When the (10-17) surface of calcite-type scandium borate is calculated with r²SCAN, the surface energy γ is 1.2 J/m².

We ran r²SCAN+rVV10 on the (10-1) surface of Al$_{7}$La$_{3}$Pt$_{4}$ (C2/m, monoclinic) and found that its surface energy γ is 1.4 J/m².

We ran r²SCAN+rVV10 on the (001) surface of iron orthoniobate (FeNbO$_{4}$) (C2/m, monoclinic) and found that its χ (semilocal DFT) is 4.71 eV and its depth of the valence band maximum below the vacuum level in semilocal DFT is 6.54 eV.

When Sb$_{3}$Sc$_{5}$ (Pnma, orthorhombic) is calculated with r²SCAN+rVV10, the mass per unit volume is 5.31 g/cm^3, the energy relative to the most stable decomposition products is -23 meV per atom, the cohesive energy E$_{c}$ is 4.67 eV/atom and the total DOS at the Fermi energy is 0.61 per eV per atom.

We ran r²SCAN on alpha-zirconium and found that its bulk modulus K is 95 GPa. In experiments on it, the bulk modulus is 94.9 GPa (298 K).

When Ge$_{7}$Mn$_{4}$O$_{4}$S$_{24}$SiSr$_{8}$ (Cm, monoclinic) is calculated with r²SCAN, the bulk modulus K is 46 GPa.

We ran r²SCAN+rVV10 on Ag$_{8}$CoS$_{8}$Sn$_{3}$Te$_{4}$ (Fmm2, orthorhombic) and found that its mass per unit volume is 5.50 g/cm^3, its energy relative to the most stable decomposition products is 111 meV per atom, its cohesive energy E$_{c}$ is 3.33 eV/atom and its total DOS at the Fermi energy is 0.21 per eV per atom.

When Co$_{4}$Fe$_{3}$Si (I-4m2, tetragonal) is calculated with r²SCAN, the weighted surface energy of the Wulff shape is 2.417 J/m², the flatness of the equilibrium crystal shape is 1.03, the crystal elongation from the Wulff construction is 1, the degree of sphericity of the equilibrium crystal habit is 0.96 and the ΔE$_{f}$ (5 nm particle) is 0.048 eV/atom.

When Ce$_{3}$S$_{4}$ (I-43d, cubic) is calculated with r²SCAN, the mass per unit volume is 5.57 g/cm^3, the energy relative to the most stable decomposition products is -2 meV per atom, the cohesive energy E$_{c}$ is 5.79 eV/atom and the total DOS at the Fermi energy is 0.93 per eV per atom. As measured, it has a density of 5.68 g/cm³ (cubic, theoretical density) and a cohesive energy of 987.7 kcal/mol.

We ran r²SCAN on the (211) surface of Si$_{4}$Zr$_{5}$ (P4$_{1}$2$_{1}$2, tetragonal) and found that its surface energy γ is 2.0 J/m².

When β-tungsten monoboride (Cmcm, orthorhombic) (face: (1 0 0), rich: B) is calculated with r²SCAN, the E$_{surf}$ of the energetically preferred (100) termination in the B-rich limit is 3.36 J/m² and the work function Φ of the lowest-energy (100) surface termination at the B-rich limit is 5.31 eV.

When L10 IrNb is calculated with r²SCAN+rVV10, the heat of formation is -0.6 eV/atom.

We ran r²SCAN on the (111) surface of In$_{4}$S$_{4}$Si (Pa-3, cubic) and found that its surface energy γ is 0.6 J/m².

When ordered Ga$_{0.25}$Al$_{0.75}$P (P-43m, cubic) is calculated with r²SCAN, the atomic volume is 20 Å3/atom.

We ran r²SCAN on Zr6GaC4 (P63/mmc) and found that its magnetic moment is 0.0 μB/atom.

We ran r²SCAN on Al$_{5}$As$_{3}$Se$_{3}$ (Pmm2, orthorhombic) and found that its shear modulus is 30 GPa and its Young modulus is 76 GPa.